Calculated properties

Crystal & Symmetry & System & Method & Remark & γ_surf [J/m²] \\
\hline
BaCa2Sn(0 0 1) surface & Cmcm & 4.5 Å thick film & rev-vdW-DF2 & doubtful: it includes the strain energy of another functional's geometry & 0.61 \\
Cs2AuH5(1 0 0) surface & I4mm & 9.3 Å thick film & SevenNet-l3i5 (machine-learned potential) & - & 0.15 \\
PdAu4Ag4 & I4/mmm & (001) surface, 4.0 Å film & optPBE-vdW & doubtful: it includes the strain energy of another functional's geometry & 1.11 \\
CaPt2Ga2(1 0 0) surface & I4/mmm & 8.2 Å thick film & HSEsol & doubtful: it includes the strain energy of another functional's geometry & 1.18 \\
Y3Pd2(1 0 0) surface & P4/mbm & 11.5 Å thick film & SevenNet-l3i5 (machine-learned potential) & - & 0.77 \\
Sc2Ir3Ga(10-10) surface & P-3m1 & 3.8 Å thick film & DFT-r2SCAN & - & 2.15 \\
CsSnF2Br(0 1 0) surface & Cm & 3.6 Å thick film & DFT-PBEsol & - & 0.12 \\
TaIr2 & Cmmm & (010) surface, 6.0 Å film & SCAN+rVV10 & doubtful: it includes the strain energy of another functional's geometry & 3.74 \\
RhO2 (rhodium dioxide) & Pa-3 & (1 1 0) slab, 6.8 Å thick film & DFT (LDA) & doubtful: it includes the strain energy of another functional's geometry & 2.22 \\
SrO (strontium oxide) & P63/mmc & (10-11) slab, 11.9 Å thick film & rigid-ion Morse (force field) & - & 0.86 \\
WRhNi6(1 0 0) surface & I4/mmm & 3.6 Å thick film & DFT-HSE06 & doubtful: it includes the strain energy of another functional's geometry & 1.97 \\
Rb2KAt3(11-20) surface & P-3m1 & 5.2 Å thick film & BEEF-vdW & doubtful: it includes the strain energy of another functional's geometry & 0.18 \\